## Mo(110) (bare) against a-Si₃N₄ terminated by NH₂ at 4.3 per nm² and NH at 4.3 per nm², initial uptake of MoCl5 after the inhibitor pyridine (100 Pa; a layer with a one-molecule gap in each cell wherever it stays), precursor partial pressure 10 Pa
transition-state theory on optB88-vdW//r²SCAN+rVV10 (no better than guessing on published processes) results
remark: r2SCAN+rVV10 missed its lab check on sticking probabilities; first steps on ideal surfaces, not a film's selectivity; one patch of a glass that a learned potential made; the limits are for a further step that takes 1 s or no time; the slab has a lower form; this approach missed its lab check on selectivity; uptake on Mo(110) may be too high; uptake on Si3N4 may be too high
lower bound on log10 of the ratio of uptake rates, Mo(110) to Si₃N₄, at 550 °C: -2.2
upper bound on log10 of the uptake-rate ratio, Mo(110) to Si₃N₄, at 550 °C: 0.4